Calculated properties

tetragonal AlPb [P4/mmm] was studied in DFT (PBE) (remark: doubtful: the cell and its end members may not have kept one structure), where its ΔE_mix vs. Fm-3m Pb and Fm-3m Al equals 290.5 meV per atom.